DFT results

formula & symmetry & case & theory & shortest Sb–Se separation, defect charge +3 [Å] & Δr(Sb) from the lattice site, q = +3 [Å] & shortest Sb–Se separation, defect charge +2 [Å] & Δr(Sb) from the lattice site, q = +2 [Å] & shortest Sb–Se separation, defect charge +1 [Å] & Δr(Sb) from the lattice site, q = +1 [Å] \\
\hline
ordered Mg$_{0.125}$Zn$_{0.875}$Se & F$\bar{4}$3m & point defect $\mathrm{Sb_{Mg}}$, ordered alloy & DD-RSH-CAM & 2.51 & 0.02 & 2.61 & 0.00 & 2.67 & 0.13 \\